DFT results

Crystal & Case & Theory & Remark & Result \\
\hline
boron-doped SiGe (F-43m) with a dopant concentration of 7.3×10²⁰ atoms/cm³ (3.12% of the silicon replaced) & ordered alloy, periodically repeated neutral dopants, lattice constants fixed at the undoped r2SCAN values, no SOC & r2SCAN meta-GGA & not checked against measurements & shift of the valence band edge on doping (aligned at the host's cores) 0.072 eV; spectral weight kept by the valence band edge 99 %; share of the valence band edge on B 1.7 %; shift of the conduction band edge on doping (aligned at the host's cores) 0.059 eV; spectral weight kept by the conduction band edge 100 %; share of the conduction band edge on B 0.8 % \\
3C-SiC (space group F-43m) with 0.926% of the Si atoms replaced by Sb (4.5×10²⁰ cm⁻³) & periodically repeated neutral dopants, lattice constants fixed at the undoped r2SCAN values, no SOC & LAK on r²SCAN geometries & not checked against measurements & shift of the valence band edge on doping (aligned at the host's cores) -0.018 eV; spectral weight kept by the valence band edge 99 %; share of the valence band edge on Sb 0.3 %; shift of the conduction band edge on doping (aligned at the host's cores) -0.045 eV; spectral weight kept by the conduction band edge 100 %; share of the conduction band edge on Sb 3.1 % \\
β-Ga₂O₃ (space group C2/m) doped with 3.2×10²¹ cm⁻³ Lu (8.33% substitution on the Ga sublattice) & neutral dopant in a periodic supercell, site coordinated by 6 O, undoped r2SCAN lattice parameters, without SOC & LAK on r²SCAN geometries & not checked against measurements & shift of the valence band edge on doping (aligned at the host's cores) -0.056 eV; spectral weight kept by the valence band edge 94 %; share of the valence band edge on Lu 0.4 %; shift of the conduction band edge on doping (aligned at the host's cores) 0.249 eV; spectral weight kept by the conduction band edge 93 %; share of the conduction band edge on Lu 2.4 % \\
hexagonal GaN (P63mc) in which Zn substitutes for 2.08% of the Ga (dopant concentration 9.2×10²⁰ cm⁻³) & periodically repeated neutral dopants, lattice constants fixed at the undoped r2SCAN values, no SOC & LAK on r²SCAN geometries & not checked against measurements & shift of the valence band edge on doping (aligned at the host's cores) 0.114 eV; spectral weight kept by the valence band edge 87 %; share of the valence band edge on Zn 4.6 %; shift of the conduction band edge on doping (aligned at the host's cores) 0.053 eV; spectral weight kept by the conduction band edge 100 %; share of the conduction band edge on Zn 0.5 % \\
4H-SiC (space group P6₃mc) with 0.781% of the Si atoms replaced by Te (3.8×10²⁰ cm⁻³) & neutral dopants periodically arranged on hexagonal sites (4 C neighbors, symmetry 3m), undoped lattice constants from r2SCAN, SOC omitted & r2SCAN meta-GGA & not checked against measurements; another form is close in energy, and other methods may prefer it & shift of the valence band edge on doping (aligned at the host's cores) -0.015 eV; spectral weight kept by the valence band edge 99 %; share of the valence band edge on Te 0.2 %; shift of the conduction band edge on doping (aligned at the host's cores) -0.005 eV; spectral weight kept by the conduction band edge 90 %; share of the conduction band edge on Te 1.8 % \\
bulk InAs (F-43m) in which Ge substitutes for 6.25% of the As (N_Ge = 1.1×10²¹ cm⁻³) & periodically arranged neutral impurities, cell dimensions from r2SCAN+rVV10 for the undoped crystal, no spin-orbit interaction & r2SCAN meta-GGA & not checked against measurements & shift of the valence band edge on doping (aligned at the host's cores) 0.186 eV; spectral weight kept by the valence band edge 92 %; share of the valence band edge on Ge 9.8 %; shift of the conduction band edge on doping (aligned at the host's cores) 0.149 eV; spectral weight kept by the conduction band edge 98 %; share of the conduction band edge on Ge 2.9 % \\
Ge (Fd-3m) with Ga on 1.85% of the Ge sites (8.1×10²⁰ cm⁻³) & periodic array of neutral dopants, at the undoped r2SCAN lattice, no spin-orbit coupling, conduction band edge taken at L & r2SCAN meta-GGA & not checked against measurements & shift of the valence band edge on doping (aligned at the host's cores) 0.105 eV; spectral weight kept by the valence band edge 97 %; share of the valence band edge on Ga 3.1 %; shift of the conduction band edge on doping (aligned at the host's cores) 0.067 eV; spectral weight kept by the conduction band edge 98 %; share of the conduction band edge on Ga 0.9 % \\
SiGe (F-43m) with Tl on 3.12% of the Ge sites (7.3×10²⁰ cm⁻³) & ordered alloy, periodic array of neutral dopants, at the undoped r2SCAN lattice, no spin-orbit coupling & HSE06 on r²SCAN geometries & not checked against measurements & shift of the valence band edge on doping (aligned at the host's cores) 0.211 eV; spectral weight kept by the valence band edge 87 %; share of the valence band edge on Tl 6.6 %; shift of the conduction band edge on doping (aligned at the host's cores) 0.052 eV; spectral weight kept by the conduction band edge 98 %; share of the conduction band edge on Tl 1.3 % \\
bulk InAs (F-43m) in which O substitutes for 6.25% of the As (N_O = 1.1×10²¹ cm⁻³) & periodically arranged neutral impurities, cell dimensions from r2SCAN+rVV10 for the undoped crystal, no spin-orbit interaction & HSE06 on r²SCAN geometries & not checked against measurements; its carriers are neither clearly free nor bound & shift of the valence band edge on doping (aligned at the host's cores) -0.127 eV; spectral weight kept by the valence band edge 85 %; share of the valence band edge on O 1.7 % \\
Si₃Ge:B (P-4m2, [B] = 2.5×10²⁰ cm⁻³, 0.694% of Si sites) & ordered alloy, periodic array of neutral dopants, site beside 4 Si, at the undoped r2SCAN lattice, site symmetry -42m, no spin-orbit coupling & r2SCAN meta-GGA & not checked against measurements; another form is close in energy, and other methods may prefer it & shift of the valence band edge on doping (aligned at the host's cores) 0.033 eV; spectral weight kept by the valence band edge 99 %; share of the valence band edge on B 0.9 %; shift of the conduction band edge on doping (aligned at the host's cores) 0.010 eV; spectral weight kept by the conduction band edge 100 %; share of the conduction band edge on B 0.0 % \\
Mg-doped InGaZnO₄ (R3m, 25% of Zn sites substituted, 3.1×10²¹ cm⁻³) & host crystal with unmixed Ga and Zn layers at its undoped r2SCAN lattice constants, regularly spaced neutral dopants, without spin-orbit effects & TASK on r²SCAN geometries & not checked against measurements & shift of the valence band edge on doping (aligned at the host's cores) -0.188 eV; spectral weight kept by the valence band edge 84 %; share of the valence band edge on Mg 0.4 %; shift of the conduction band edge on doping (aligned at the host's cores) 0.101 eV; spectral weight kept by the conduction band edge 99 %; share of the conduction band edge on Mg 0.6 % \\
Si-doped InGaZnO₄ (R3m, 25% of In sites substituted, 3.1×10²¹ cm⁻³) & host crystal with unmixed Ga and Zn layers at its undoped r2SCAN lattice constants, regularly spaced neutral dopants, without spin-orbit effects & LAK on r²SCAN geometries & not checked against measurements & shift of the valence band edge on doping (aligned at the host's cores) 0.090 eV; spectral weight kept by the valence band edge 93 %; share of the valence band edge on Si 0.0 %; shift of the conduction band edge on doping (aligned at the host's cores) -0.207 eV; spectral weight kept by the conduction band edge 94 %; share of the conduction band edge on Si 3.7 % \\